Simulation summary

With r²SCAN, we obtain for a (110) slab of Co3Ga2Al [P4/mmm] (6.0 Å thin film) a surface energy γ of 1.95 J/m^2.